compound, symmetry, system, method, N(E) within ~0.4 eV of E_F [states/eV per atom], spin polarization around the Fermi energy [%], total spin moment m_s of the cell [μ_B], largest local magnetic moment (spin contribution) [μ_B]
VW3S4Te4, P3m1, "Se replacing Te (site 2 of 4), 1 out of 16", MGGAC, 0.135, -30.80, 3.816, 1.091